DFT results

Compound & Case & Theory & Remark & Defect formation enthalpy with the Fermi energy at midgap [eV] & Ground-state defect charge for E$_{F}$ − E$_{V}$ = E$_{g}$/2 [e] & Energy of formation for net charge -2 with the electron chemical potential at the VBM [eV] \\
\hline
tetragonal lead titanate & zinc-for-titanium substitution (Zn$_\text{Ti}$), each chemical potential set to the energy per atom of the pure element & HSE06 & a hybrid suits this metal reservoir poorly; not checked against measurements & 5.67 & -2 & 8.81 \\